Computed values

| Compound | Space group | Functional | Volume [Å³/atom] |
|---|---|---|---|
| RePd5 | Cmmm | r2SCAN+rVV10 | 14.6 |
| Nb5Fe | P4/mmm | r2SCAN meta-GGA | 16.9 |